1. chalcopyrite CuGaS2: r²SCAN a 5.321 angstrom, unit cell dimension c 10.50 angstrom [observed: a = 5.36, c = 10.49 Å (chalcopyrite, 298 K)]
2. CaAuCuGe2 (#119): mBEEF calculated E_gap 0.0 eV